Calculated properties

freestanding (001)-oriented monoclinic Hf$_{0.5}$Zr$_{0.5}$O$_{2}$ (P21/c) thin film with a thickness of 6 cation layers, Hf and Zr in alternate planes, with 1 × (O replaced by 2 Cl) on each face per 27 Å² cell
functional: r2SCAN+rVV10
remark: not checked against measurements
spacing between cation layers 1 and 2 (counted from the face with the higher vacuum level): 2.391 Å
spacing between cation layers 2 and 3 (counted from the face with the higher vacuum level): 2.531 Å
spacing between cation layers 3 and 4 (counted from the face with the higher vacuum level): 2.550 Å
spacing between cation layers 4 and 5 (counted from the face with the higher vacuum level): 2.528 Å
spacing between cation layers 5 and 6 (counted from the face with the higher vacuum level): 2.386 Å

free-standing (100) slab of tetragonal (P42/nmc) ZrO$_{2}$ with 8 cation layers, indexed on a 3.6 × 3.6 × 5.2 Å cell, 1×2 cell, bare
functional: r2SCAN+rVV10
remark: not checked against measurements; it may have no barrier to the lower form; only metastable
spacing between cation layers 1 and 2 (counted from the face with the higher vacuum level): 1.494 Å
spacing between cation layers 2 and 3 (counted from the face with the higher vacuum level): 1.993 Å
spacing between cation layers 3 and 4 (counted from the face with the higher vacuum level): 1.696 Å
spacing between cation layers 4 and 5 (counted from the face with the higher vacuum level): 1.921 Å
spacing between cation layers 5 and 6 (counted from the face with the higher vacuum level): 1.644 Å
spacing between cation layers 6 and 7 (counted from the face with the higher vacuum level): 2.128 Å

free-standing (101) slab of nonpolar orthorhombic (Pbcn) HfO$_{2}$ with 8 cation layers, indexed on a 4.9 × 5.7 × 5.2 Å cell, with 3 H2O taken up on each face per 41 Å² cell
functional: r2SCAN+rVV10
remark: not checked against measurements
spacing between cation layers 1 and 2 (counted from the surface, mean of both faces): 1.837 Å
spacing between cation layers 2 and 3 (counted from the surface, mean of both faces): 1.769 Å
spacing between cation layers 3 and 4 (counted from the surface, mean of both faces): 1.790 Å
spacing between cation layers 4 and 5 (counted from the surface, mean of both faces): 1.779 Å